Simulation summary

At the DFT (r2SCAN) level, ScGaN2 [Pmc21] shows a compression modulus of 161 GPa.
According to DFT (r2SCAN), Cs₆Sn₄₃H₆ [R32] has a compression modulus of 27 GPa.
According to r2SCAN+rVV10, Ag3Sn2Ge3P6 [I-43m] has a compression modulus of 74 GPa.
According to DFT (r2SCAN), TlBi [P2₁/m] has a compression modulus of 30 GPa.
At the DFT (r2SCAN) level, KBaTiNbO₆ [R3m] shows a compression modulus of 117 GPa.
According to r2SCAN+rVV10, ZnSiAs₂ [Pna2₁] has a compression modulus of 79 GPa.
At the DFT (r2SCAN) level, Sc₅Zr₂AlC₆O₂ [I4/mmm] shows a compression modulus of 189 GPa.
According to DFT (r2SCAN), NiSc₄N₄H [I4/mmm] has a compression modulus of 197 GPa.